First-principles data

Calculations on the point defect N_Si in diamond cubic Si (Fd-3m) (charge 0, spin 1/2, about C3v symmetry, nucleus: Si with 4 Si at 2.35 to 2.36 Å, 5.83 Å from the atom with the most spin, mean of 3 alike) with HSE06 hybrid DFT (remark: the isotropic part lacks core polarization) yield a ²⁹Si isotropic hyperfine coupling constant of -17.7 MHz and a ²⁹Si dipolar hyperfine coupling T (A∥ = a_iso + 2T) of -1.98 MHz.
Calculations on Mn on Si's site in 4H-SiC (P63mc) (4H polytype, charge +1, spin 1, on the hexagonal site of Si, about C3v symmetry, nucleus: Si with 4 C at 1.87 to 1.90 Å, 3.11 Å from the atom with the most spin, mean of 3 alike) with DD-PBE0 on HSE06 geometries (remark: may be spin-contaminated; the isotropic part lacks core polarization) yield a ²⁹Si isotropic hyperfine coupling constant of -8.68 MHz and a ²⁹Si dipolar hyperfine coupling T (A∥ = a_iso + 2T) of -1.07 MHz.